Simulation summary

orthorhombic Rb2AgTaS4 in Fddd, hole carriers by r2SCAN + SOC => thermoelectric power at 900 K and a carrier density of 1e+18 cm⁻³ 781 uV/K, thermoelectric power at 900 K and a carrier density of 1e+19 cm⁻³ 582 uV/K, thermoelectric power at 900 K and a carrier density of 1e+20 cm⁻³ 385 uV/K, thermoelectric power at 900 K and a carrier density of 1e+21 cm⁻³ 192 uV/K
Cu2B2Se3S in C2, electrons by HSE06 + SOC => thermoelectric power at 900 K and a carrier density of 1e+18 cm⁻³ -576 uV/K, thermoelectric power at 900 K and a carrier density of 1e+19 cm⁻³ -381 uV/K, thermoelectric power at 900 K and a carrier density of 1e+20 cm⁻³ -211 uV/K, thermoelectric power at 900 K and a carrier density of 1e+21 cm⁻³ -92 uV/K
triclinic SrY2Si3O10 in P-1, hole carriers by HSE06 + SOC (remark: The holes are so heavy that they may hop rather than move in bands, which the calculation assumes) => thermoelectric power at 900 K and a carrier density of 1e+18 cm⁻³ 821 uV/K, thermoelectric power at 900 K and a carrier density of 1e+19 cm⁻³ 622 uV/K, thermoelectric power at 900 K and a carrier density of 1e+20 cm⁻³ 424 uV/K, thermoelectric power at 900 K and a carrier density of 1e+21 cm⁻³ 228 uV/K
rhombohedral Sr4MgRe2O12 in R-3m, conduction-band electrons by HSE06 + SOC => thermoelectric power at 900 K and a carrier density of 1e+18 cm⁻³ -805 uV/K, thermoelectric power at 900 K and a carrier density of 1e+19 cm⁻³ -606 uV/K, thermoelectric power at 900 K and a carrier density of 1e+20 cm⁻³ -408 uV/K, thermoelectric power at 900 K and a carrier density of 1e+21 cm⁻³ -209 uV/K
carobbiite (potassium fluoride), hole carriers by HSE06 + SOC (remark: The holes are so heavy that they may hop rather than move in bands, which the calculation assumes) => thermoelectric power at 900 K and a carrier density of 1e+18 cm⁻³ 998 uV/K, thermoelectric power at 900 K and a carrier density of 1e+19 cm⁻³ 799 uV/K, thermoelectric power at 900 K and a carrier density of 1e+20 cm⁻³ 601 uV/K, thermoelectric power at 900 K and a carrier density of 1e+21 cm⁻³ 402 uV/K
monoclinic BaWTeO5F2 in P2_1/c, hole carriers by HSE06 + SOC => thermoelectric power at 900 K and a carrier density of 1e+18 cm⁻³ 719 uV/K, thermoelectric power at 900 K and a carrier density of 1e+19 cm⁻³ 520 uV/K, thermoelectric power at 900 K and a carrier density of 1e+20 cm⁻³ 322 uV/K, thermoelectric power at 900 K and a carrier density of 1e+21 cm⁻³ 126 uV/K
hexagonal potassium diselenide in P-62m, hole carriers by HSE06 + SOC => thermoelectric power at 900 K and a carrier density of 1e+18 cm⁻³ 726 uV/K, thermoelectric power at 900 K and a carrier density of 1e+19 cm⁻³ 530 uV/K, thermoelectric power at 900 K and a carrier density of 1e+20 cm⁻³ 335 uV/K, thermoelectric power at 900 K and a carrier density of 1e+21 cm⁻³ 164 uV/K
monoclinic strontium orthotitanate in P2_1/c, hole carriers by HSE06 + SOC (remark: The holes are so heavy that they may hop rather than move in bands, which the calculation assumes) => thermoelectric power at 900 K and a carrier density of 1e+18 cm⁻³ 816 uV/K, thermoelectric power at 900 K and a carrier density of 1e+19 cm⁻³ 618 uV/K, thermoelectric power at 900 K and a carrier density of 1e+20 cm⁻³ 419 uV/K, thermoelectric power at 900 K and a carrier density of 1e+21 cm⁻³ 222 uV/K
rhombohedral tungsten telluride in R3m, hole carriers by r2SCAN + SOC (remark: The undoped crystal's own electrons and holes change the coefficient by 10 μV/K or more up to 10¹⁹ per cm³ at 900 K, and the second set's often at heavier doping and lower temperature too. Those values hang on the gap, and on giving electrons and holes the same relaxation time. r2SCAN usually makes a gap too narrow. HSE06 gives these bands a gap of 0.96 eV) => thermoelectric power at 900 K and a carrier density of 1e+18 cm⁻³ 58 uV/K, thermoelectric power at 900 K and a carrier density of 1e+19 cm⁻³ 405 uV/K, thermoelectric power at 900 K and a carrier density of 1e+20 cm⁻³ 253 uV/K, thermoelectric power at 900 K and a carrier density of 1e+21 cm⁻³ 105 uV/K
monoclinic C14H6AgN7O3 in Cm, conduction-band electrons by HSE06 + SOC => thermoelectric power at 900 K and a carrier density of 1e+18 cm⁻³ -774 uV/K, thermoelectric power at 900 K and a carrier density of 1e+19 cm⁻³ -576 uV/K, thermoelectric power at 900 K and a carrier density of 1e+20 cm⁻³ -377 uV/K, thermoelectric power at 900 K and a carrier density of 1e+21 cm⁻³ -175 uV/K
monoclinic NaBaBO3 in C2/m, conduction-band electrons by HSE06 + SOC => thermoelectric power at 900 K and a carrier density of 1e+18 cm⁻³ -568 uV/K, thermoelectric power at 900 K and a carrier density of 1e+19 cm⁻³ -371 uV/K, thermoelectric power at 900 K and a carrier density of 1e+20 cm⁻³ -184 uV/K, thermoelectric power at 900 K and a carrier density of 1e+21 cm⁻³ -53 uV/K
Li3NbO4 in P2/c, holes by r2SCAN + SOC => thermoelectric power at 900 K and a carrier density of 1e+18 cm⁻³ 865 uV/K, thermoelectric power at 900 K and a carrier density of 1e+19 cm⁻³ 667 uV/K, thermoelectric power at 900 K and a carrier density of 1e+20 cm⁻³ 469 uV/K, thermoelectric power at 900 K and a carrier density of 1e+21 cm⁻³ 274 uV/K
monoclinic Sr2ScNbO6 in C2/m, conduction-band electrons by HSE06 + SOC => thermoelectric power at 900 K and a carrier density of 1e+18 cm⁻³ -754 uV/K, thermoelectric power at 900 K and a carrier density of 1e+19 cm⁻³ -556 uV/K, thermoelectric power at 900 K and a carrier density of 1e+20 cm⁻³ -361 uV/K, thermoelectric power at 900 K and a carrier density of 1e+21 cm⁻³ -179 uV/K
LuSF in R-3m, electrons by HSE06 + SOC => thermoelectric power at 900 K and a carrier density of 1e+18 cm⁻³ -676 uV/K, thermoelectric power at 900 K and a carrier density of 1e+19 cm⁻³ -478 uV/K, thermoelectric power at 900 K and a carrier density of 1e+20 cm⁻³ -283 uV/K, thermoelectric power at 900 K and a carrier density of 1e+21 cm⁻³ -116 uV/K
low-barium disilicate, conduction-band electrons by r2SCAN + SOC => thermoelectric power at 900 K and a carrier density of 1e+18 cm⁻³ -547 uV/K, thermoelectric power at 900 K and a carrier density of 1e+19 cm⁻³ -350 uV/K, thermoelectric power at 900 K and a carrier density of 1e+20 cm⁻³ -166 uV/K
BiTeS in C2/m, electrons by r2SCAN + SOC (remark: The undoped crystal's own electrons and holes change the coefficient by 10 μV/K or more up to 10²⁰ per cm³ at 300 K, up to 10²⁰ at 600 K and up to 10²⁰ at 900 K, and the second set's often at heavier doping and lower temperature too. Those values hang on the overlap, and on giving electrons and holes the same relaxation time. r2SCAN can close a real gap. HSE06 gives these bands no gap) => thermoelectric power at 900 K and a carrier density of 1e+18 cm⁻³ -116 uV/K, thermoelectric power at 900 K and a carrier density of 1e+19 cm⁻³ -117 uV/K, thermoelectric power at 900 K and a carrier density of 1e+20 cm⁻³ -118 uV/K, thermoelectric power at 900 K and a carrier density of 1e+21 cm⁻³ -39 uV/K